Calculated properties

Compound	Symmetry	Case	Theory	Remark	Result
zinc-blende CdS	F-43m	-1.5% biaxial strain in the (001) plane	LDA	-	strain energy E<sub>s</sub> 2.216 meV atom⁻¹; average in-plane normal stress (+ tensile, − compressive) -0.768 GPa
cubic LaAlO<sub>3</sub>	Pm-3m	-	r²SCAN	doubtful	harmonic mean of the directional hole effective masses 0.913 m0
MoSe<sub>2</sub>	-	atomically thin sheet, uniaxially strained in-plane by +2.4%, normal to a shortest lattice vector, remaining dimensions unchanged	Stillinger-Weber (force field)	-	strain energy E<sub>s</sub> 6.035 meV atom⁻¹; σ<sub>2D</sub> (uniaxial, tensile positive) 2.506 N/m
TaTi<sub>2</sub>C<sub>2</sub>Si	P6<sub>3</sub>mc	+1.5% (0001) biaxial strain	GGA-PBE	-	volume 13 Å³/atom